First-principles data

threefold vacancy in HfO2, 4 nm on 1 nm of SiO2 with a dipole of +0.4 V / DFT-PBEsol / equivalent oxide thickness teq: 1.90 nm
NbFeSb (space group F-43m) / r²SCAN+rVV10 / volume per atom: 17.2 Å³ per atom